Compound	Space group	Case	Theory	Result
TaMoRh3Co3	P-6m2	neutral Rh on the Co site (Rh_Co), 24-atom cell	DFT-PBEsol	DOS within ~0.4 eV of EF 0.829 states/eV per atom; spin polarization near EF -0.52 %; maximum local spin moment 0.277 Bohr magnetons
AgCuAl6	Fm-3m	neutral Al vacancy (V_Al), 32-atom cell	DFT-r2SCAN	DOS within ~0.4 eV of EF 0.338 states/eV per atom
ScHfIrRh	F-43m	Ni substituting for Rh, 1 in 8	SOGGA	DOS within ~0.4 eV of EF 0.631 states/eV per atom
Ti2NbZn	I4/mmm	-	DFT-r2SCAN	DOS within ~0.4 eV of EF 0.955 states/eV per atom
Ni5Cu3In4	P3m1	-	DFT-HSE06	DOS within ~0.4 eV of EF 0.360 states/eV per atom
ZrCuGe	I4/mmm	substitutional Si on the Ge site (Si_Ge), 1 in 10	HISS	DOS within ~0.4 eV of EF 0.233 states/eV per atom
Hf4GeC2Bi	P-6m2	substitutional Si on the Ge site (Si_Ge), 1 in 4	DFT-PBEsol	DOS within ~0.4 eV of EF 0.400 states/eV per atom
Ge4SiC	I-4m2	neutral C vacancy, 30-atom cell	DFT-r2SCAN	DOS within ~0.4 eV of EF 0.207 states/eV per atom